First-principles data

When interstitial H in a non-crystalline In-Al-Zn mixed oxide (In:Al:Zn = 3:1:2 by moles of metal) (realization no. 3 of the 154-atom cell) is calculated with DFT-HSE06 (remark: a learned potential made the glass; not checked against measurements; the RPA puts such levels lower in energy), the transition level below conduction band (+1/-1, between each charge's most stable site, counting only the hydride at -1) is -1.00 eV and the transition level below conduction band (+1/-1, between each charge's most stable site) is -0.73 eV.
We ran LAK on r²SCAN geometries on a Zn atom (bonded to 3 O and 1 H; to 4 O without the defect; 1.90 Å from the defect) at an O vacancy with one H 4.1 Å away (charge -1; as H on metal; the missing O was bonded to 2 Ga and 1 Zn; the metals nearest to the vacant site are Zn at 1.3 Å, Ga at 1.4 Å, Ga at 2.5 Å, Ga at 3.3 Å and Ga at 3.7 Å) in amorphous Ga-Zn-O with Ga:Zn = 2:1 (remark: such values missed their lab check; a learned potential made the glass; metals trap two of the electrons; includes a lasting rearrangement of the glass) and found that its quadrupole coupling C_Q of ⁶⁷Zn is 37.7 MHz.